tetragonal Pt10Lu2AsP (I4/mmm) by PET-MAD-S 1.6 (machine-learned potential) → formation energy -0.8 eV per atom
orthorhombic Al3Ni5 (Cmmm) by DFT-PBEsol → formation energy -0.6 eV per atom
trigonal Sn2Sr6O (P-3m1) by MS-PBEl (remark: doubtful: it includes the strain energy of another functional's geometry) → formation energy -0.9 eV per atom
HfTiSi (P4/nmm) by DFT-PBEsol → formation energy -0.8 eV per atom
cubic TaSi (P2_13) by WC (remark: doubtful: it includes the strain energy of another functional's geometry) → formation energy -0.5 eV per atom
tetragonal Cd4Ac4As3PO4 (I4mm) by rSCAN (remark: doubtful: it includes the strain energy of another functional's geometry) → formation energy -2.0 eV per atom
rhombohedral Zn6CdTe7 (R3m) by r²SCAN+D4 → formation energy -0.5 eV per atom
orthorhombic GaAuZr (Pnma) by DFT-PBEsol → formation energy -0.7 eV per atom
tetragonal RuV7 (I4/mmm) by vdW-DF2 (remark: doubtful: it includes the strain energy of another functional's geometry) → formation energy -0.1 eV per atom
TaWSi4 (P4/mmm) by r²SCAN+SOC → formation energy -0.3 eV per atom
BiSbSSeTe (Pm) by PET-OMat-S+D3(BJ) (machine-learned potential) → formation energy -0.3 eV per atom
orthorhombic AgMg5Ba6 (Cmmm) by AM05 (remark: doubtful: it includes the strain energy of another functional's geometry) → formation energy -0.1 eV per atom